Computed values

Calculations on Sn2MoTe5 (space group P-1) with r²SCAN+rVV10 yield an energy of formation of -0.24 eV/atom.

With DFT-r2SCAN, we obtain for LaRhSiO5 (space group C2/c) (no spin) an energy of formation of -2.59 eV/atom.

With r²SCAN+rVV10, we obtain for TiP3N6 (space group P2_1) an energy of formation of -0.78 eV/atom.

Calculations on Zr2RuO6 (space group Pca2_1) with DFT-r2SCAN yield an energy of formation of -2.83 eV/atom.

With DFT-r2SCAN, we obtain for La2AlN3 (space group Cmc21) (no spin) an energy of formation of -1.51 eV/atom.

Calculations on Pt2O3 (space group P2/m) with DFT-r2SCAN yield an energy of formation of -0.48 eV/atom.

Calculations on CsAg (space group Pm-3m) with DFT-r2SCAN yield an energy of formation of 0.11 eV/atom.

With r²SCAN+rVV10, we obtain for LiSc2O2N (space group P-3m1) an energy of formation of -2.91 eV/atom.

With r²SCAN+U, we obtain for CaYNiF7 (space group P2_1) an energy of formation of -3.73 eV/atom.

With DFT-r2SCAN, we obtain for Cs5KAsI3 (space group P2_1/m) an energy of formation of -1.18 eV/atom.

With DFT-r2SCAN, we obtain for LiMn2Pt2Ga (space group Pmmm) an energy of formation of -0.53 eV/atom.

Calculations on ZnGa4As4S (space group R3m) with DFT-HSE06 yield an energy of formation of -0.53 eV/atom.

Calculations on Cu5NbO4 (space group P2/c) with DFT-r2SCAN yield an energy of formation of -1.03 eV/atom.

With DFT-r2SCAN, we obtain for YCoHfN3 (space group Pnma) an energy of formation of -1.23 eV/atom.

Calculations on GaCl2F (space group C2/m) with r²SCAN+rVV10 yield an energy of formation of -1.79 eV/atom.

With DFT-r2SCAN, we obtain for Ba3RuO5 (space group Immm) an energy of formation of -2.38 eV/atom.

Calculations on TiNi5Ge (space group Amm2) with DFT-r2SCAN yield an energy of formation of -0.36 eV/atom.

With r²SCAN+U, we obtain for CdMn2UO6 (space group Ibca) an energy of formation of -2.44 eV/atom.

Calculations on SnSi3 (space group Cm) with DFT-r2SCAN yield an energy of formation of 0.06 eV/atom.

With DFT-r2SCAN, we obtain for ScClF6 (space group Cmcm) an energy of formation of -2.43 eV/atom.

With DFT-r2SCAN, we obtain for Ga7C (space group P-3m1) an energy of formation of 0.22 eV/atom.

Calculations on Cs3SiSe3 (space group C2/m) with DFT-r2SCAN yield an energy of formation of -1.25 eV/atom.

Calculations on B3C10N3 (space group Cm) with DFT-r2SCAN yield an energy of formation of -0.47 eV/atom.

Calculations on LaMg2GaO5 (space group P-1) with DFT-r2SCAN yield an energy of formation of -2.89 eV/atom.